Computed values

Compound	Symmetry	Case	Theory	Remark	Result
orthorhombic ordered Ta<sub>1.5</sub>Nb<sub>1.5</sub>Al<sub>2</sub>	Amm2	-	PBE	-	DOS near E<sub>F</sub> (about ±0.2 eV) 0.366 states/eV per atom
rhombohedral Cd<sub>2</sub>AsI	R3m	-	optB88-vdW	doubtful	elastic stiffness constant C<sub>44</sub> 4.92 GPa; ν<sub>VRH</sub> 0.364
monoclinic ordered Hf<sub>0.5</sub>Ti<sub>0.5</sub>N	C2/m	+3% biaxial strain parallel to (100)	PBEsol	-	largest Ti–ligand distance in the first coordination shell 2.298 Å; ε<sub>⊥</sub> (normal to the (100) plane) -2.170 %
rhombohedral ordered Sn<sub>0.125</sub>Si<sub>0.875</sub>C	R3m	ε_[11-20] = -1%, uniaxial	PBE	-	strain energy E<sub>s</sub> 1.443 meV/atom; applied uniaxial stress (σ > 0 for tension) -4.161 GPa